reaction CHF2CF2CHF2(g) → CHF2CF2CHF(g) + F(g), parent molecule: 1,1,2,2,3,3-hexafluoropropane by PBE0-D3(BJ)//ωB97X-D3(BJ) (remark: not checked against measurements) -> bond dissociation energy at 0 K 4.84 eV
F⁻-induced Si–Si bond scission in the silicon model cluster SiHF2–SiH3 in water, 3 additional explicit H₂O, etchant at 1 mol L⁻¹, associative reaction path by ωB97M-V/SMD//B3LYP-D4 (remark: this method missed its lab check) -> Gibbs free energy of association of the separated reactants into the reactant complex at 25 °C 28.7 kJ/mol, Gibbs free energy change at 25 °C from the separated reactants to transition state 1 (Si-F bond-forming step) 29.4 kJ/mol, G_rel of the 1st intermediate (adduct, T = 25 °C, referenced to separated reactants) -14.2 kJ/mol, G(TS2) − ΣG(isolated reactants) for the Si–O bond-forming step at 25 °C 16.0 kJ/mol, G(INT2, adduct) − G(separated reactants) at 25 °C 13.2 kJ/mol, Gibbs energy of the third transition state relative to the separated reactants (Si-Si breaks, 25 °C) 51.5 kJ/mol
free-standing HfO2 slab (parent phase: polar orthorhombic Pca21, orientation: (010), cation layers: 8), bare slab, in-plane cell relaxed, areas taken before relaxation, polar axis [001] by HSE06 on r2SCAN+rVV10 geometries (remark: not checked against measurements) -> E_surf (mean of both faces) 1.91 J m-2, total energy relative to the bulk m-phase (P21/c) 465.0 meV per cation, bulk energy difference ΔE, parent phase minus monoclinic (P21/c) phase 72.4 meV per cation, absolute vacuum-level difference between the two surfaces 0.00 eV
C atom detachment from a C6* chain to give CCCCC* + C* on Ru(0001), chain-C6: a chain of bare carbon atoms by r2SCAN+rVV10//rev-vdW-DF2 (remark: not checked against measurements) -> energy change of the surface reaction, each species adsorbed on its own -0.60 eV
elementary step AlH3(N(CH3)3)* → AlH2(N(CH3)3)* + H* over the Cu(111) slab by rev-vdW-DF2 (remark: this method missed its lab check; it probably has a faster way to split) -> intrinsic activation energy of the surface step, from the adsorbed reactant 0.08 eV, transition-state energy relative to the gas-phase reactant -1.47 eV
otherwise adsorbate-free Si(001)-2×1 at +3.0% in-plane strain, reaction SiH2Cl* → SiH2* + Cl* (decomposition of an adsorbed fragment; the group's Cl moves to a surface Si atom that is three or more bonds from its site, and its Si atom bonds to a surface Si atom that is two bonds from its site) at the two atoms of one dimer (Si-SiH2Cl and Si-Cl), surface supercell of 2.51 nm² by HSE06-D3(BJ)//r2SCAN+rVV10 (remark: not checked against measurements; a bare dimer is flat rather than buckled in some state; on this stretched face a flat dimer may be lower) -> ΔEr (product at best site found) -0.72 eV
Si3Ge (P-4m2) doped with 7.5×10²⁰ cm⁻³ phosphorus (6.25% of the Ge sites), long-range-ordered alloy, regularly spaced neutral dopants, constrained to the pristine r2SCAN cell, no SO coupling by TASK on r2SCAN geometries (remark: the same calculation in HSE06 missed its lab check; the sampled k-points may miss some valleys) -> optical effective mass of the undoped host with the same number of electrons added in a jellium background 0.432 mₑ, unscreened free-carrier plasma energy of the undoped crystal with as many electrons and a uniform neutralising background 1.55 eV
corundum (Al2O3), Au in an interstitial position by HSE06 (remark: a lower state may be missing; spin-orbit coupling matters here, and is left out; the carriers may be the host's own; less sure for a partly filled d or f shell; the host's gap may be too narrow; the guest may have taken a host atom's site; this method missed its lab check) -> charge-state transition level (4+/3+) referenced to the VBM 1.20 eV, charge-state transition level (4+/3+) under the CBM 6.91 eV, charge-state transition level (3+/2+) referenced to the VBM 2.22 eV, charge-state transition level (3+/2+) under the CBM 5.89 eV, charge-state transition level (2+/+) referenced to the VBM 2.89 eV, charge-state transition level (2+/+) under the CBM 5.22 eV
Zr interstitial impurity inside a free-standing octahedral (1T) ZrSe2 monolayer by HSE06 (remark: the same atoms are lower as another defect; such sites, shapes and spins missed their lab check) -> net spin polarization N_↑ − N_↓ in the +2 charge state 0.0 μ_B
bare W(110), reaction MoCl5 → MoCl4* + Cl* at a full inhibitor layer of 1,2-ethanedithiol (bound by ethanedithiol → C2H4* + 2 S* + H2; 2.0 per nm²), 1.48 nm² cell, gas at 10 Pa by transition-state theory on optB88-vdW//r2SCAN+rVV10 (remark: not checked against measurements; from a constrained structure, not a true saddle; the inhibitors move aside, over an unknown barrier; with estimated vibrations) -> log10 of the net turnover frequency in s⁻¹ at 250 °C, neglecting competing reactions 4.1, log10 of the net turnover frequency in s⁻¹ at 400 °C, neglecting competing reactions 3.6, log10 of the net turnover frequency in s⁻¹ at 550 °C, neglecting competing reactions 0.5
amorphous indium zinc oxide with an atomic In:Zn ratio of 1:2, O atom (neighbours Zn at 2.09 Å (which has 4 O), In at 2.10 Å (5 O), In at 2.12 Å (6 O), Zn at 2.16 Å (4 O); 2.45 Å from the defect) at an O vacancy holding one H (charge -1; as H on metal; the missing O was bonded to 1 In and 2 Zn; nearest metals Zn at 1.8 Å, Zn at 2.0 Å, In at 2.2 Å, In at 3.2 Å and Zn at 3.3 Å) by LAK ΔSCF on r2SCAN geometries (remark: not checked against measurements; a learned potential made the glass; it may ionize in a larger cell; metals trap two of the electrons, and in HSE06 such forms are almost never as stable as charge +1; without the cell's charged background, about 0.2 eV higher per unit of positive charge) -> core-electron binding energy shift ΔCEBE of O 1s from the O mean in the defect-free film 0.30 eV
SiO2 on polar 4H-SiC surfaces, C atom (bonded to 1 C at 1.67 Å and 3 Si at 1.93 to 1.94 Å; bonded to the added C; 5.9 Å into the 4H-SiC from the interface at the C face (000-1) of 4H-SiC) at C on Si's site (charge 0; 6.4 Å into the 4H-SiC from the interface at the C face (000-1) of 4H-SiC) in a stack by HSE06 ΔSCF (remark: atoms' shifts narrowly missed their lab check; one small model of the interface) -> C 1s CLS vs. the mean BE inside defect-free 4H-SiC 0.69 eV